First-principles data

Crystal  System  Method  Remark  Result
amorphous indium gallium zinc oxide with an atomic ratio of In:Ga:Zn = 3:1:2  Ga atom (bonded to 4 O at 1.82 to 1.94 Å), non-defective cell, melt-quench realization 4  LAK on r2SCAN geometries  such values missed their lab check; a learned potential made the glass  ⁷¹Ga quadrupolar coupling constant C_Q 20.4 MHz
amorphous In-Ga mixed oxide with a molar In-to-Ga ratio of 3:1  Ga atom (bonded to 4 O; 3.49 Å from the defect) at an O vacancy (charge +2; the missing O was bonded to 3 In and 1 Ga; nearest metals In at 2.4 Å, In at 2.4 Å, In at 2.7 Å, Ga at 3.0 Å and Ga at 3.5 Å)  HSE06 on r2SCAN geometries  such values missed their lab check; a learned potential made the glass; includes a lasting rearrangement of the glass  ⁷¹Ga quadrupolar coupling constant C_Q 17.8 MHz
InGaZnO4 in the amorphous phase  Ga atom (with a share of the trapped electrons; neighbours O at 1.87, 1.88 and 1.93 Å; nearest metal In at 2.95 Å; 3.69 Å from the defect) at interstitial H (charge -1; as a hydroxyl; nearest metals Ga at 2.2 Å, Ga at 2.5 Å, Ga at 2.7 Å, Zn at 2.8 Å and In at 3.0 Å)  LAK on r2SCAN geometries  such values missed their lab check; a learned potential made the glass; metals trap two of the electrons, and in HSE06 such forms are almost never as stable as charge +1; includes a lasting rearrangement of the glass  ⁷¹Ga quadrupolar coupling constant C_Q 15.0 MHz; quadrupolar asymmetry parameter ηQ 0.29
amorphous In-Ga mixed oxide with a molar In-to-Ga ratio of 1:2  Ga atom (bonded to 4 O at 1.82 to 1.90 Å) (the higher in coupling of 2 such), non-defective cell, melt-quench realization 2  LAK on r2SCAN geometries  such values missed their lab check; a learned potential made the glass  ⁷¹Ga quadrupolar coupling constant C_Q -12.9 MHz
amorphous In-Ga mixed oxide with a molar In-to-Ga ratio of 1:1  Ga atom (bonded to 4 O at 1.80 to 1.91 Å) (the lower in coupling of 2 such), non-defective cell, melt-quench realization 1  r²SCAN  such values missed their lab check; a learned potential made the glass  ⁷¹Ga quadrupolar coupling constant C_Q -19.2 MHz; quadrupolar asymmetry parameter ηQ 0.81
Ga2O3 in the amorphous phase  Ga atom (bonded to 5 O; 3.79 Å from the defect) at an O vacancy holding two H (charge +2; as one H on metal and a hydroxyl; the missing O was bonded to 4 Ga; nearest metals Ga at 1.8 Å, Ga at 2.1 Å, Ga at 2.2 Å, Ga at 2.4 Å and Ga at 3.3 Å)  HSE06 on r2SCAN geometries  such values missed their lab check; a learned potential made the glass  ⁷¹Ga quadrupolar coupling constant C_Q 16.8 MHz
amorphous Ga-Zn mixed oxide with a molar Ga-to-Zn ratio of 5:1  Ga atom (bonded to 4 O at 1.84 to 1.94 Å), non-defective cell, melt-quench realization 1  LAK on r2SCAN geometries  such values missed their lab check; a learned potential made the glass  ⁷¹Ga quadrupolar coupling constant C_Q -12.9 MHz
amorphous In-Ga-Zn oxide (In:Ga:Zn = 2:2:1)  Ga atom (bonded to 4 O; 3.30 Å from the defect) at interstitial H (charge -1; as a hydroxyl; nearest metals In at 2.6 Å, In at 2.6 Å, In at 2.8 Å, Zn at 3.1 Å and In at 3.2 Å)  r²SCAN  such values missed their lab check; a learned potential made the glass; metals trap two of the electrons, and in HSE06 such forms are almost never as stable as charge +1; includes a lasting rearrangement of the glass  ⁷¹Ga quadrupolar coupling constant C_Q -18.4 MHz; quadrupolar asymmetry parameter ηQ 0.48
amorphous In-Ga-Zn oxide (In:Ga:Zn = 3:1:1)  Ga atom (bonded to 4 O at 1.84 to 1.90 Å), defect-free, quenched sample 4  HSE06 on r2SCAN geometries  such values missed their lab check; a learned potential made the glass  ⁷¹Ga quadrupolar coupling constant C_Q -15.4 MHz
amorphous indium gallium zinc oxide with an atomic ratio of In:Ga:Zn = 1:2:1  Ga atom (neighbours O at 1.86, 1.94, 1.97 and 2.14 Å; H at 1.61 Å; nearest metal Ga at 2.94 Å; 1.61 Å from the defect) at an O vacancy holding one H (charge +1; as H on metal; the missing O was bonded to 3 Ga; nearest metals Ga at 1.9 Å, Ga at 2.3 Å, Ga at 2.3 Å, Zn at 2.5 Å and Ga at 3.4 Å)  LAK on r2SCAN geometries  such values missed their lab check; a learned potential made the glass; the sign means little, as η is near 1  ⁷¹Ga quadrupolar coupling constant C_Q 14.8 MHz; quadrupolar asymmetry parameter ηQ 1
amorphous indium gallium zinc oxide with an atomic ratio of In:Ga:Zn = 1:4:1  Ga atom (bonded to 4 O; 3.86 Å from the defect) at interstitial H (charge -1; as H on metal; nearest metals In at 1.9 Å, In at 2.0 Å, Zn at 2.8 Å, In at 2.9 Å and Ga at 3.2 Å)  r²SCAN  such values missed their lab check; a learned potential made the glass; usually not the lowest form at this charge  ⁷¹Ga quadrupolar coupling constant C_Q 15.8 MHz; quadrupolar asymmetry parameter ηQ 0.61
amorphous indium gallium zinc oxide with an atomic ratio of In:Ga:Zn = 2:1:2  Ga atom (bonded to 5 O; 3.64 Å from the defect) at an O vacancy (charge 0; the missing O was bonded to 1 In, 1 Ga and 2 Zn; nearest metals Zn at 1.6 Å, Ga at 1.8 Å, Zn at 1.8 Å, In at 2.9 Å and Zn at 3.4 Å)  LAK on r2SCAN geometries  such values missed their lab check; a learned potential made the glass  ⁷¹Ga quadrupolar coupling constant C_Q 9.8 MHz